Q: What does r²SCAN+rVV10 give for a ferroelectric o-phase (Pca21) Hf0.5Zr0.5O2 (001) layer between two grounded Ru (0001) contacts (8 cation planes thick, ordered alloy, hcp Ru strained to fit the film, abrupt single-domain model, polarization counted from cubic fluorite, at the interface that the polarization points away from) (remark: not checked against measurements; the electrode is strained by up to 5.9%)?
A: The surface density of contacts between the film's Hf and the electrode's Ru is 12.6 per nm², the minimum d(Hf–Ru) across the interface (film Hf, electrode Ru) is 3.08 Å and the average Hf–Ru contact length (Hf in the film, Ru in the electrode) is 3.54 Å.